Simulation summary

At the PBEsol level, orthorhombic CuSi2P3 in Imm2, no. 44 (at 3 GPa) shows a lowest optical phonon frequency at Γ (imaginary shown as negative) of 74.94 cm⁻¹, a κ_l,avg (300 K) of 27.09 W m⁻¹ K⁻¹ and an orientation-averaged phonon thermal conductivity at 300 K for isotopically pure material of 27.54 W m⁻¹ K⁻¹.